Computed values

r²SCAN+rVV10 gives Hg3S2F2 in No. 199 a total magnetic moment per atom of 0.00 μ_B/atom. AMSET (on r²SCAN's bands) predicts that half-Heusler ScRhTe (light: 520, lifetime: 1, gap: G0W0, bands: semilocal) has a μ_e in the photovoltaic cell of 178.3 cm² V⁻¹ s⁻¹ and a hole drift mobility in the PV cell of 300.5 cm² V⁻¹ s⁻¹.